Simulation summary

Calculations on Y2BiNiO6 (P1) with r2SCAN+U+rVV10 yield an E_f of -2.6 eV atom⁻¹.

With r²SCAN, we obtain for MnGaAl2As4 (I-42m) an E_f of -0.4 eV atom⁻¹.

With r²SCAN, we obtain for Cr4Ga17Ge4 (I4/m) an E_f of 0.1 eV atom⁻¹.

With r²SCAN, we obtain for Y6O8(O2) (C2/m) an E_f of -3.6 eV atom⁻¹.